First-principles data

With DFT (PBEsol), we obtain for antisite vanadium on the aluminum sublattice in Al3V in I4/mmm, #139 (Al site (2b) in the TiAl3-type structure) (remark: it's magnetic in only some functionals) a μ_V of the defect atom (local, > 0 if aligned with the cell moment) of 0.00 Bohr magnetons.